tetragonal SnO$_{2}$ (P42/mnm) with 3.12% of the O atoms replaced by Se (1.7×10²¹ cm⁻³), periodic array of neutral dopants, at the undoped r2SCAN lattice, a competing form, site symmetry mm2; r²SCAN (remark: not checked against measurements); energy relative to the preferred form with site symmetry m 0.25 eV; ⟨d$_{NN}$⟩ around Se 2.365 Å; shortest distance from Se to an atom in its first coordination shell 2.347 Å; longest bond length around Se 2.374 Å; displacement of the Se atom from its ideal lattice site 0.09 Å
4H-SiC:O (P63mc, 1.56% of C sites, [O] = 7.6×10²⁰ cm⁻³), periodic array of neutral dopants, site beside 4 Si (quasi-cubic), at the undoped r2SCAN lattice, second-lowest competing form, site symmetry m; r²SCAN (remark: not checked against measurements); energy relative to the preferred form with site symmetry m 0.18 eV; ⟨d$_{NN}$⟩ around O 2.020 Å; shortest distance from O to an atom in its first coordination shell 1.791 Å; longest bond length around O 2.627 Å; displacement of the O atom from its ideal lattice site 0.57 Å
ZnO:P (P63mc, [P] = 1.2×10²¹ cm⁻³, 2.78% of Zn sites), periodic array of neutral dopants, at the undoped r2SCAN lattice, second-lowest competing form, site symmetry 3m; r²SCAN (remark: not checked against measurements); energy relative to the preferred form with site symmetry m 1.07 eV; ⟨d$_{NN}$⟩ around P 1.807 Å; shortest distance from P to an atom in its first coordination shell 1.655 Å; longest bond length around P 1.858 Å; displacement of the P atom from its ideal lattice site 0.30 Å
β-phase Ga$_{2}$O$_{3}$ (C2/m) at a doping level of 1.6×10²¹ cm⁻³ (Pb substituting for 4.17% of the Ga atoms), periodic array of neutral dopants, site beside 6 O, at the undoped r2SCAN lattice, a competing form, moved to the site beside 4 O, site symmetry m; r²SCAN (remark: not checked against measurements); energy relative to the preferred form with site symmetry m 0.26 eV; ⟨d$_{NN}$⟩ around Pb 2.109 Å; shortest distance from Pb to an atom in its first coordination shell 2.093 Å; longest bond length around Pb 2.134 Å; displacement of the Pb atom from its ideal lattice site 0.03 Å; supercell magnetic moment per dopant atom 0.93 Bohr magnetons